Computed values

Q: What does r²SCAN give for Co2Ta9Se6 [P-62m]?
A: The logarithmic volume derivative of the magnetic moment is 1.56 and the modulus of hydrostatic compression is 117 GPa.

Task: estimate the r2SCAN+rVV10 result for Ba$_8$Se$_3$S$_4$ [#12].
Answer: logarithmic volume derivative of the magnetic moment -0.94 and modulus of hydrostatic compression 37.8 GPa